First-principles data

TiPtCuAl3 (Amm2), (010) surface, 3.7 Å film
functional: PBEsol
mean nearest-neighbour distance: 2.517 Å
slab thickness between the outermost nuclei: 3.392 Å
smallest interatomic separation: 2.431 Å

ZrTiSe2Te2, neutral antisite selenium on the tellurium sublattice (next to 1 Ti and 2 Zr) in a sheet, 36-atom cell, from the pure elements
functional: LDA
remark: doubtful: it includes the strain energy of another functional's geometry
ΔEf: -0.5 eV

SnSiO4(010) slab (#65), 16.3 Å film
functional: rigid-ion Morse (force field)
surface formation energy: 2.0 J/m^2

Ge5STe4 (Cm), (010) surface, 8.1 Å film
functional: MACE-MPA-0 (machine-learned potential)
surface formation energy: 0.2 J/m^2

In3Ga2P2As3 (R3m), (11-20) surface, 6.3 Å film
functional: PBE
theoretical energy gap: 0.6 eV

BAs, silicon atom occupying a boron lattice site in a sheet, 1 in 16
functional: HSEsol
remark: doubtful: the step to a band edge, which was taken from another method's bands, may not hold here
E_vac − E_VBM: 5.4 eV

HfZrSe2Te2 (#10), 2D form, 1 layer
functional: rev-vdW-DF2
work function φ: 4.9 eV

NbW2(10-10) slab (#164), 15.6 Å film
functional: PBEsol
average DOS within approximately ±0.2 eV of the Fermi level: 0.671 states/eV per atom

Ta2WNbMo2C3N3 (Cm)
functional: PBEsol
average DOS within approximately ±0.4 eV of the Fermi level: 0.274 states/eV per atom
mixing energy relative to Ta2WNb3C3N3 and Ta2WMo3C3N3 in the P31m structure: -16.52 meV atom⁻¹

FeTi2S2Se2(001) slab (#12), 15.7 Å film
functional: PBE
remark: doubtful
average DOS within approximately ±0.2 eV of the Fermi level: 0.522 states/eV per atom

C (#227)
functional: optB88-vdW
theoretical energy gap: 4.3 eV
measured: band gap = 5.48 eV (diamond, CVD)

Ti2CN (#25), oxygen atom occupying a carbon lattice site, 12.5% O
functional: r²SCAN
lattice parameter a: 2.690 Å
lattice constant b: 2.959 Å
unit-cell edge length c: 5.128 Å
average nearest-neighbor distance at the 6-coordinate dopant site: 2.216 Å
ΔV_atom/V_atom: -0.542 %

Sc3In3AlGaN8 (#8)
functional: PBE
theoretical energy gap: 1.3 eV

BiSb3Se3Te3 (#8), neutral antimony vacancy (site 2 of 3), 30-atom cell
functional: LDA
theoretical widest DOS gap near the Fermi level EF: 0.350 eV
theoretical E_LUMO − E_HOMO: 0.000 eV

YNi2B2C(100) slab (#139), 7.1 Å film
functional: PBE
work function φ: 4.1 eV

ZnAg3 (#194)
functional: r²SCAN
remark: doubtful
average DOS within approximately ±0.4 eV of the Fermi level: 0.337 states/eV per atom

Mn2FeSn(100) slab (#40), 6.3 Å film
functional: LDA
average DOS within approximately ±0.2 eV of the Fermi level: 1.494 states/eV per atom
spin polarization near the Fermi level: -3.46 %
largest local spin magnetic moment μ_spin: 2.786 μB

HfSiC2 (#160)
functional: GLLB-SC
theoretical smallest valence-to-conduction band gap at the same k-point: 2.496 eV

Au3AgIn (#156), neutral gold vacancy (next to 2 Ag, 6 Au and 3 In), 30-atom cell
functional: r²SCAN
remark: doubtful
average DOS within approximately ±0.4 eV of the Fermi level: 0.362 states/eV per atom

ilmenite-type MgGeO3(11-20) slab (#148), 9.9 Å film
functional: LDA
CBM depth below vacuum: 4.6 eV

BiSbSeTe2 (R3m)
functional: GLLB-SC
remark: doubtful: the gap is so narrow that the bands may be inverted
reciprocal of the direction-averaged inverse hole effective mass: 0.101 m_e

MnAu2 (I4/mmm), (001) surface, 12.9 Å film
functional: PBE
net magnetic moment μ: 1.4 μ_B/atom

TaOs2Al (#225), zinc atom occupying an aluminum lattice site, 1 in 8
functional: PBE
remark: doubtful: it includes the strain energy of another functional's geometry
ΔE_sub: 1.5 eV

BiSbS3, lead atom occupying a bismuth lattice site in a sheet, 1 in 4
functional: HSEsol
remark: doubtful
total spin moment per cell: 0.998 μB